compound & symmetry & functional & remark & enthalpy of mixing ΔH$_{mix}$ from the R3m end members Cd$_{4}$HgSSe$_{4}$ and Mg$_{4}$HgSSe$_{4}$ [meV/atom] \\
\hline
HgCdMg$_{3}$SSe$_{4}$ & Pm & DFT-LDA & doubtful: it includes the strain energy of another functional's geometry & 4.002 \\